Computed values

Task: estimate the r²SCAN result for cesium gold oxide (CsAuO$_2$) (space group Cmcm).
Answer: formation energy from the elements -0.90 eV atom⁻¹

Q: What does PET-OMat-S (machine-learned potential) give for CaPd$_2$Sn intermetallic (space group R$\bar{3}$m) (+1.5% [1$\bar{1}$00] uniaxial strain)?
A: The E$_{strained}$ − E$_{unstrained}$ is 1.666 meV/atom and the tension-positive uniaxial stress is 1.605 GPa.

Task: estimate the r²SCAN result for AgCuZnGeSe$_4$ (space group I$\bar{4}$).
Answer: average electron effective mass 0.06 m_e

Q: What does r²SCAN+D4 give for barium calcium bismuth bromide (BaCaBiBr) (space group R$\bar{3}$m)?
A: The static dielectric constant ε$_0$ is 10.4.